Computed values

Within DFT (r2SCAN), Fe hopping between interstitial positions in cubic yttrium(III) oxide (path: the lowest for long-range travel, charge +3) (remark: not checked against measurements) is found to have an E_mig of 1.37 eV and a migration volume ΔV_m = ∂E_m/∂P of -2.3 Å3. The etch step (*Si)(*SiH)2Si(CH3) + HF(g) → (*Si)(*SiH)SiF(CH3) + *SiH2 (HF breaking the Si-Si chain bond) on Si(110), with one H on each top Si atom (1.25 nm² cell) was studied in r²SCAN+rVV10, where its Si-F distance at the transition state (a bond that the reaction forms) equals 1.99 Å, its Si-H distance at the transition state (a bond that the reaction forms) equals 1.67 Å, its scissile F–H bond length in the transition structure equals 1.35 Å, its scissile Si–Si bond length in the transition-state geometry equals 2.70 Å and its TS imaginary frequency (lower bound) equals 790 cm-1. The recoil ejection of Br from the surface of initially clean asymmetric-dimer Ge(100)-p(2×2) with HBr added to a coverage of 3.1 × 10¹⁴ cm⁻² (topmost Br, bonded to 1 surface Ge atom, initial velocity along the outward normal, 1.28 nm² supercell, T = 0 K) was studied in DFT (r2SCAN), where its Br–Ge distance (bond to the surface, before recoil) equals 2.34 Å and its pre-recoil Bader charge Q_B of the Br that receives the kick equals -0.45 e. V_O + N near the interface of a-SiO2 on a-InGaZnO4 (5.6 angstroms inside the SiO2 (amorphous) from interface 1) was studied in HISS (remark: one site in one model; the same calculation in HSE06 missed its lab check), where its thermodynamic charge-state transition energy (+2/0) measured from the valence band top of amorphous InGaZnO4 equals 1.77 eV and its thermodynamic charge-state transition energy (0/-1) measured from the valence band top of amorphous InGaZnO4 equals 3.52 eV. Within DFT-PBEsol, B diffusion in bulk hcp Ru (remark: the same calculation in r2SCAN missed its lab check) is found to have a relative stability of substitutional B (energy above the lowest-energy B state there) of 1.00 eV and an energy difference between interstitial B and the most stable state of B there of 0.00 eV. The reaction O-H* + Cu(acac)2 → O-Cu(acac)* + Hacac (first ligand exchange) on hydroxylated m-HfO2(-111) (2.3 terminal OH nm⁻², 2.3 bridging OH nm⁻²) (surface cell area 1.31 nm²) was studied in rev-vdW-DF2//r²SCAN+rVV10 (remark: not checked against measurements), where its adsorption energy prior to reaction, negative for binding equals -1.85 eV, its reaction energy with both reactants and products at infinite separation equals -0.18 eV, its reaction energy ΔE, separated reactants → separated products, at the most favorable site found equals -0.48 eV, its reaction energy from separated reactants to adsorbed products, before desorption equals -0.86 eV and its desorption energy of the gas-phase product equals 0.68 eV. An O-on-As substitution (OAs) in gallium(III) arsenide (net magnetization 1 μB (q = 0), 0 μB (q = -1)) was studied in DFT (r2SCAN) (remark: one charge is never the lowest (negative U); from an extrapolated curve; such values missed their lab check), where its relaxation energy in charge state 0, from the equilibrium geometry of charge state -1 equals 0.83 eV. A Ce-on-Si substitution (CeSi) in zircon (ZrSiO4) was studied in hybrid DFT (HSE06) (remark: less sure for a partly filled d or f shell; a charge may not be stable; the carriers may be the host's own; the host's gap may be too narrow; not checked against measurements), where its double acceptor level (-/2-) above E_v equals 6.33 eV, its double acceptor level (-/2-) below E_c equals 0.12 eV, its triple acceptor level (2-/3-) above E_v equals 6.44 eV and its triple acceptor level (2-/3-) below E_c equals 0.02 eV. The band of the umbrella of CH3 bonded to C (mixed with the antisymmetric deformation of CH3 bonded to C; the higher in wavenumber of 2 such; one mode per cell) at the reacting site before the step Et* + H* → C2H6 (earlier: C2H6 dissociates at a bond to H) on bare Mo(110) (1.1 nm² cell) was studied in r²SCAN+rVV10 (remark: such values missed their lab check in r2SCAN+rVV10), where its wave number (harmonic) equals 1570 cm-1 and its harmonic wavenumber after deuteration (H → D) equals 1160 cm-1. Within r²SCAN+rVV10, a single HF molecule on ideal (defect-free) free-standing 2D InSe monolayer (remark: r2SCAN+rVV10 missed its lab check on the few such cases measured) is found to have a physisorption energy (negative if bound) of -0.170 eV. Within DFT (r2SCAN), a Ga atom (bonded to 4 O; 3.30 Å from the defect) at interstitial H (charge -1; as H on metal; nearest metals Ga at 1.7 Å, In at 2.1 Å, In at 2.1 Å, In at 2.9 Å and Ga at 3.2 Å) in amorphous multicomponent oxide with In, Ga and Zn cations in a mole ratio of 3:2:1 (remark: such values missed their lab check; a learned potential made the glass; usually not the lowest form at this charge) is found to have a ⁷¹Ga quadrupole coupling constant (C_Q) of 18.0 MHz and a quadrupolar asymmetry of 0.24. a short-circuited RuO2(100)/Hf0.5Zr0.5O2(001)/RuO2(100) capacitor with a polar Pca2_1 film and O-terminated electrodes (8 cation planes thick, ordered alloy, rutile RuO2 strained to fit the film, abrupt single-domain model, polarization counted from cubic fluorite, with 1/2 O removed and 1/2 N added for each outermost cation at its top interface, polarized away from the top interface) was studied in r²SCAN+rVV10 (remark: not checked against measurements; an electrode reconstructed; an energy is sensitive to spin; the reference film became distorted at an interface; includes any change in the interface's reconstruction), where its energy change from the stoichiometric interface (relative to O2 and N2 at 0 K, uncorrected) equals 2.52 eV per O replaced. Within DFT-PBEsol, perovskite KTaO3 with 4 Nb for Ta in 8 formula units (one quasi-random cell, stress-free, space group Cc, pseudocubic axes a ≤ b ≤ c) (remark: the same calculation in r2SCAN+rVV10 missed its lab check; the cell is polar, so this may be a frozen ferroelectric's response; the soft mode is very sensitive to the pseudopotentials) is found to have an a-axis soft-mode frequency of 92 cm-1, a soft-mode wavenumber along b of 94 cm-1, a frequency of the c-polarised soft phonon of 94 cm-1, a soft-mode dielectric strength normalised to the sum over all polar phonons (E ∥ a) of 0.22, a relative contribution of the soft mode to the lattice dielectric constant along b of 0.16 and a fractional soft-mode contribution to ε_ion along c of 0.16. Within RPBE on rescaled r²SCAN geometries, interstitial O in NbN (space group P-6m2) (under 1 bar each of H2O and H2, if no compound forms) (remark: not checked against measurements) is found to have a log10 of the equilibrium concentration of dissolved O in atoms per host atom at 100 °C of -41.8, a log10 of the equilibrium concentration of dissolved O in atoms per host atom at 400 °C of -24.4 and a log10 of the equilibrium concentration of dissolved O in atoms per host atom at 800 °C of -16.2. A Tc-on-Al substitution (TcAl) in aluminium nitride (net magnetization 1 μB (q = +1), 0 μB (q = 0)) was studied in DD-r²SCAN, where its ΔQ in the one-dimensional configuration coordinate diagram (+1/0) equals 1.31 amu^½ Å and its ΔR_max between charge states +1 and 0 equals 0.11 Å. Within r²SCAN with HSE06 band edges, a La-on-In substitution (LaIn) in ordered In0.25Al0.75As (space group P-43m) (alloy with ordered site occupancies) (remark: a charge may not be stable) is found to have a highest stable charge state of 1 e and a lowest stable net charge of 0.00 e. Within DD-PBE0 on HSE06 geometries, a defect pair of a F-on-O substitution and a vacancy on the O sublattice (FO–VO) in theta-aluminium oxide (charge 0, spin 1/2, on the O site with 3 Al at a mean 1.83 Å and the O site with 3 Al at a mean 1.79 Å, about C1 symmetry, nucleus: Al with 3 O at 1.78 to 1.84 Å and 1 Al at 2.46 Å, 2.46 Å from the atom with the most spin) is found to have a ²⁷Al quadrupolar coupling constant of 13.3 MHz and a Voronoi spin population of the atom of 0.151 electrons. The band of the symmetric Ru-C stretch of CH bonded to two C and Ru (one mode per cell) at the reacting site after the step RuCp2 → C10H9Ru* + H* (RuCp2 dissociates at a C-H bond of a ring) on Ir(111) covered by a quarter monolayer of fcc-hollow O in a (2×2) structure (1.0 nm² supercell) was studied in DFT-PBEsol (remark: such values missed their lab check in r2SCAN+rVV10; the product may have lower forms), where its wave number (harmonic) equals 335 cm-1. An Au-on-Si substitution (AuSi) in 3C-carborundum (minimum-energy configuration at every charge state) was studied in hybrid DFT (HSE06) (remark: the spin is unsure; not checked against measurements), where its relaxation volume ΔV_rel of the +1 charge state, Fermi energy at the valence band edge equals 7.9 Å3, its relaxation volume in charge state +1 with the Fermi level at the conduction band minimum equals 7.5 Å3, its sensitivity of the defect formation energy to biaxial tensile strain in the (001) plane, charge state +1, electron chemical potential at the VBM equals -152 meV/%, its strain sensitivity of the defect formation energy under [110] uniaxial tensile stress, signed minimum over orientations (q = +1, Fermi level at VBM) equals -104 meV/% and its strain coefficient of the formation energy (tension positive) for uniaxial loading along [110] with free lateral relaxation, most positive over orientations, charge +1, Fermi level at E_V equals -57 meV/%. Sn-doped polar orthorhombic Hf0.5Zr0.5O2 (Pca2₁) with Sn on 6.25% of cation sites (epitaxially strained to the (111) plane of the polar phase at +2% biaxial strain, in its own lowest-energy orientation, single Hf15Zr15Sn2O64 SQS) was studied in r²SCAN+rVV10, where its mean Sn charge state from Bader partitioning, positive for electron loss equals 2.58 e, its mean Hf charge state from Bader partitioning, positive for electron loss equals 2.73 e, its mean Zr charge state from Bader partitioning, positive for electron loss equals 2.69 e and its mean O charge state from Bader partitioning, positive for electron loss equals -1.35 e. Within RPBE on rescaled r²SCAN geometries, interstitial B paired with Ag substituting for Cu in copper (space group Fm-3m) (108-atom host supercell) (remark: not checked against measurements; the lone B has another site of nearly the same energy; only an order of magnitude, with no vibrational entropy) is found to have a base-10 logarithm of the mass-action constant for pair formation at 100 °C (dilute solution, concentrations per host atom) of 2.1 and a base-10 logarithm of the mass-action constant for pair formation at 400 °C (dilute solution, concentrations per host atom) of 1.8. One impact of a neutral 25 eV Kr atom on rearranged form of amorphous SiO2 with F (incident along the normal, on a line that passes 0.56 Å from F 1.4 Å below the top and 0.92 Å from Si 2.3 Å below the top, slab at 0 K, at the moment of the greatest force on the projectile) was studied in r²SCAN molecular dynamics (remark: the slab is thin for this impact; one trajectory, not a mean; a learned potential made the glass), where its instantaneous penetration depth of the projectile from the topmost host atom (negative above it) equals -0.01 Å. Within DFT (r2SCAN), a Si DB (N_3 back-bonds) with added S, Si3N4 on polar GaN, near-interface (N-face (000-1) GaN/a-Si3N4 interface 2, 1.0 Å into the Si3N4) (remark: one site in one model; a metastable level in HSE06; a lower structure may be missing; the passivant also bonds to other atoms; the same calculation in HSE06 missed its lab check) is found to have an E_t − E_v (0/-1), GaN of 1.21 eV. A freestanding NW (wire axis ∥ [0001], D = 1.25 nm) of rhenium (space group P6_3/mmc) (37 atoms per period) was studied in PBEsol on rescaled r²SCAN geometries (remark: not checked against measurements), where its energy per atom relative to the bulk crystal at 0 K equals 1.017 eV per atom and its excess energy per unit nominal surface area at 0 K equals 3.48 J m⁻². Within TASK on r²SCAN geometries, Si-doped BP (F-43m, 3.12% of P sites substituted, 1.3×10²¹ cm⁻³) (without spin-orbit coupling, periodic arrangement of neutral dopant atoms, undoped bulk r2SCAN cell dimensions) (remark: not checked against measurements) is found to have a doping-induced valence band edge shift (aligned at the host cores) of 0.166 eV, a spectral weight retained by the valence band edge of 96 %, a fraction of the valence band edge state on silicon of 3.2 %, a conduction-band shift ΔE_c relative to the undoped crystal, aligned at the host cores of 0.074 eV, a spectral weight retained by the conduction band edge of 99 % and an atom-projected weight of Si at the conduction band edge E_C of 0.8 %. A Zn atom (bonded to 3 O; to 4 O without the defect; 1.91 Å from the defect) at an O vacancy (charge 0; the missing O was bonded to 1 Ga and 3 Zn; nearest metals Ga at 1.6 Å, Zn at 1.7 Å, Zn at 1.9 Å, Zn at 2.4 Å and Zn at 3.4 Å) in amorphous multicomponent oxide with In, Ga and Zn cations in a mole ratio of 2:1:3 was studied in DFT (r2SCAN) (remark: not checked against measurements; a learned potential made the glass; with the core hole its sign may differ), where its initial-state contribution to the Zn 1s binding energy shift from the average over Zn atoms in the defect-free film equals 0.57 eV and its Zn 1s binding energy shift in the initial-state approximation, relative to the same atom without the defect equals 0.64 eV. A Ta atom (in C8H24N4Ta; bonded to 4 N, and to O of the surface) of the adsorbed product of the step O-H* + Ta(NMe2)5 → O-Ta(NMe2)4* + HNMe2 on hydroxylated wurtzite ZnO(10-10) bearing terminal OH, bridging OH and H2O at 3.0, 3.0 and 3.0 per nm² respectively (surface coverage 0.75 nm⁻²) was studied in r²SCAN+rVV10 (remark: the product may have lower forms), where its minimum Ta–N bond length equals 2.02 Å, its largest bond length d(Ta–N) equals 2.12 Å, its distance from adsorbate Ta to the bonded surface O atom equals 1.84 Å and its height above the topmost non-hydrogen atom of the adsorbate-free surface equals 1.9 Å. Within harmonic transition-state theory on RPBE//rev-vdW-DF2, the reaction Ru(dmbd)(CO)3* → Ru(dmbd)(CO)2* + CO* on Al-terminated RuAl(100) precovered with 22.3 Ru per nm² (1.61 nm² cell, dmbd: 2,3-dimethylbutadiene) (remark: the search may have missed a lower arrangement of the layer; may be too fast, as any rise to the separated fragments isn't counted) is found to have a common logarithm of the reaction probability per molecule striking the surface from the gas at 300 °C of 0.0. A Mg-on-Ge substitution (MgGe) in α-quartz germanium oxide (charge +2, spin 2, about C1 symmetry, nucleus: Ge with 4 O at 1.72 to 1.82 Å, 4.24 Å from the atom with the most spin) was studied in PBEsol on HSE06 geometries (remark: a lower, rearranged state exists; the ground state is unsure; another electronic state than HSE06's; the isotropic part lacks core polarization), where its ⁷³Ge isotropic HF parameter a equals 4.45 MHz and its anisotropic ⁷³Ge hyperfine coupling constant b (A∥ = a + 2b) equals 0.04 MHz. Within rev-vdW-DF2, the surface reaction SiF3I* → SiF3* + I* over ZrSi2(021), Si-terminated, axes c < a < b (remark: the saddle is mainly another motion than the bond's breaking) is found to have a TS Si···I distance (bond cleavage) of 2.50 Å, a ν‡ (magnitude of the imaginary frequency, fixed slab) of 45 cm-1, a net charge on the adsorbate at the saddle point (Bader partitioning) of -0.11 e and a zero-point energy correction to the forward activation energy of -0.01 eV. Within optB86b-vdW on r²SCAN geometries, vacancy-mediated migration of Rh in nickel disilicide (space group Fm-3m) (substitutional on the Si site, paired with V_Si) (remark: the same calculation in r2SCAN missed its lab check; a lower, disordered structure isn't counted; may not be converged with the cell's size; an upper bound) is found to have an activation energy of diffusion at a fixed vacancy concentration of 1.72 eV. Antisite disorder in Al2Ti (space group Cmmm) (long-range order parameter -0.01, where 1 is ordered and 0 random, begun with parallel moments) was studied in DFT-PBEsol (remark: relaxed without spin), where its N(E_F) equals 0.75 states/(eV atom) and its excess energy per atom over the defect-free crystal equals 0.209 eV per atom.